reaction (Cp)* → CHCHCHCHCH* on Al-terminated NiAl(100)
functional: rev-vdW-DF2
remark: not checked against measurements
reaction energy (each species adsorbed separately): 0.13 eV

TeO₂ with an amorphous structure, reaction Te-O + NH3 → Te-NH2 + H-O of one molecule with one Te-O bond, single reaction site picked for a low TS: breaking bond 1.95 Å, first shell of attacked Te 4 O, first shell of leaving O 2 Te, angle at leaving atom 134°
functional: PBE0-D3(BJ) on r²SCAN+rVV10 geometries
remark: the same calculation in r2SCAN+rVV10 missed its lab check on reaction energies; a learned potential made the glass; other bonds change too
reaction energy (from the free gas and the empty glass, negative if favourable): 0.00 eV

reaction ZrF₄* + H* → ZrF₃* + HF* on Si-terminated ZrSi₂(021) (axes c < a < b)
functional: optB88-vdW//rev-vdW-DF2
remark: this method puts whole depositions too far uphill
reaction energy (each species adsorbed separately): 1.50 eV

a-SiC:H with 42 at.% H (modeled as Si₄₀C₄₄H₆₀), reaction Si-C + CH3OH → Si-OCH3 + H-C of one molecule with one Si-C bond, site-averaged over 3 representative bonds
functional: rev-vdW-DF2 on r²SCAN+rVV10 geometries
remark: the same calculation in r2SCAN+rVV10 missed its lab check on reaction energies; the glass is a bond-switching model
reaction energy (from the free gas and the empty glass, negative if favourable): 1.06 eV

AlH₂(CH₃)* → AlH(CH₃)* + H* step on Al-terminated D0₂₃-ZrAl₃(110)
functional: optB88-vdW//rev-vdW-DF2
remark: this method puts whole depositions too far uphill
reaction energy (each species adsorbed separately): 0.22 eV

AlH(CH₃)₂(ad) → Al(CH₃)₂(ad) + H(ad) on Al/Sc-terminated Al₃Sc(111) precovered with CH₃ at 8.6 × 10¹⁴ cm⁻², periodic surface cell of 1.16 square nanometres
functional: optB88-vdW//rev-vdW-DF2
remark: this method puts whole depositions too far uphill
reaction energy (each species adsorbed separately): 0.05 eV

In₂O₃ with an amorphous structure, reaction In-O + H2S → In-SH + H-O of one molecule with one In-O bond, lowest among the bonds of this kind examined
functional: PBE0-D3(BJ) on r²SCAN+rVV10 geometries
remark: the same calculation in r2SCAN+rVV10 missed its lab check on reaction energies; a learned potential made the glass; the search is unsure in glasses with a metal; includes a lasting rearrangement of the glass
reaction energy (from the free gas and the empty glass, negative if favourable): 0.58 eV

Al(111) clean surface, reaction F* + H* → HF (ligand's removal by adsorbed hydrogen; following HF → F* + H*), 1.10 nm² simulation cell
functional: r²SCAN+rVV10
remark: not checked against measurements
reaction energy (to the separated products): 1.27 eV
reaction energy (to the adsorbed products, before desorption): 1.11 eV
desorption energy of the gaseous product: 0.17 eV

CCCHCHO(a) → CHCHCC(a) + O(a) on the Rh(100) facet
functional: r²SCAN+rVV10//rev-vdW-DF2
remark: not checked against measurements
reaction energy (each species adsorbed separately): -0.25 eV

reaction Al(acac)(CH3)2* → Al(CH3)2* + acac* on Al/Cu-terminated θ-CuAl2(101), acac: acetylacetonate
functional: rev-vdW-DF2
remark: this method puts whole depositions too far uphill
reaction energy (each species adsorbed separately): 0.41 eV

amorphous MgSiO3, reaction Si-O + H2 → Si-H + H-O of one molecule with one Si-O bond, at one 1.56 Å bond picked for a low transition state, with the attacked Si bonded to 4 O, and the leaving O to 1 Si and 1 Mg at an angle of 144° to the bond
functional: PBE0-D3(BJ) on r²SCAN+rVV10 geometries
remark: the same calculation in r2SCAN+rVV10 missed its lab check on reaction energies; a learned potential made the glass; the search is unsure in glasses with a metal; the attacked bond doesn't fully break
reaction energy (from the free gas and the empty glass, negative if favourable): 1.17 eV

Al(CH₃)₃* → Al(CH₃)₂* + CH₃* on the (110) face of IrAl, Al/Ir-terminated, with 2.9 PF₃ nm⁻² preadsorbed, periodic surface cell of 1.02 square nanometres
functional: r²SCAN+rVV10//rev-vdW-DF2
remark: this method puts whole depositions too far uphill; a bond is so stretched that an adsorbate may be little more than its pieces; an adsorbed state may be short-lived
reaction energy (each species adsorbed separately): -0.56 eV